DFT results

Formula, Symmetry, Functional, Result, observed
Ba3Ca3InBi2, "P-62m, hexagonal", r2SCAN+rVV10, ΔH_f -0.87 eV per atom, -
Zn4N2IBr, P21, PBE, net magnetization 0.00 Bohr magnetons per atom, -
α-Na2CO3, -, r2SCAN, calculated bandgap 3.98 eV, -
Lu3YO6, "P21/m, monoclinic", r2SCAN+rVV10, calculated bandgap 3.12 eV, -
GdBO3, "Pm-3m, cubic", r2SCAN, crystal density 8.40 g/cm³; atomization energy per atom 6.16 eV per atom, -
NaVTcO5, "C2/c, monoclinic", r2SCAN, crystal density 4.11 g/cm³; formation energy ΔE_cp relative to the most competing phases 5 meV per atom; atomization energy per atom 5.46 eV per atom, -
NiAl2S4, "P-3m1, trigonal", r2SCAN+rVV10, crystal density 2.96 g/cm³; formation energy ΔE_cp relative to the most competing phases 16 meV per atom; atomization energy per atom 4.56 eV per atom, -
Nb3SeI6, "Cm, monoclinic", r2SCAN+rVV10, volume per atom 31.1 Å³ per atom, -
YPt2Al, "Pnma, orthorhombic", r2SCAN, volume per atom 18.2 Å³ per atom, -
MnFeGe, "P-3m1, trigonal", r2SCAN+rVV10, volume per atom 12.9 Å³ per atom, -
CrB-type YGe, -, PBE, net magnetization 0.00 Bohr magnetons per atom, -
beta-GaS, P63/mmc, r2SCAN+rVV10, crystal density 3.91 g/cm³; formation energy ΔE_cp relative to the most competing phases -92 meV per atom; atomization energy per atom 3.83 eV per atom, density 3.75 g/cm³ (hexagonal)